{"compound": "cubic Ca₃PCl₃", "method": "hybrid DFT (HSE06)", "incompressibility [GPa]": 42}
{"compound": "hexagonal ScAg₃Zn₂", "space_group": "P6₃/mmc, no. 194", "method": "DFT (PBEsol)", "incompressibility [GPa]": 93}
{"compound": "monoclinic Pd₂AsSe", "space_group": "P2₁/c, no. 14", "method": "MACE-MPA-0 (machine-learned potential)", "incompressibility [GPa]": 83}
{"compound": "Ti2TaMo3", "space_group": "P4mm", "method": "EAM (force field)", "incompressibility [GPa]": 189}
{"compound": "orthorhombic AlIn₃PAsSb₂", "space_group": "Amm2, no. 38", "method": "DFT (r2SCAN)", "incompressibility [GPa]": 55}
{"compound": "orthorhombic Sc₅TiIn₆", "space_group": "Immm, no. 71", "method": "DFT (PBEsol)", "incompressibility [GPa]": 77}
{"compound": "cubic YU₃Bi₄", "space_group": "Pm3̄m, no. 221", "method": "PET-OMat-S (machine-learned potential)", "incompressibility [GPa]": 56}
{"compound": "cubic TaNb₃Ru₁₂", "space_group": "Im3̄m, no. 229", "method": "hybrid DFT (HSE06)", "incompressibility [GPa]": 307}
{"compound": "orthorhombic Nb₅Co", "space_group": "Cmmm, no. 65", "method": "MACE-MPA-0 (machine-learned potential)", "incompressibility [GPa]": 195}
{"compound": "IrCoNi2Al4", "space_group": "I4mm", "method": "DFT (PBEsol)", "incompressibility [GPa]": 193}
{"compound": "monoclinic In₆P₂As₃Sb", "space_group": "P2/m, no. 10", "method": "DFT (PBEsol)", "incompressibility [GPa]": 71}
{"compound": "spinel cadmium indate", "space_group": "Fd3̄m, no. 227", "method": "MACE-MPA-0 (machine-learned potential)", "incompressibility [GPa]": 125}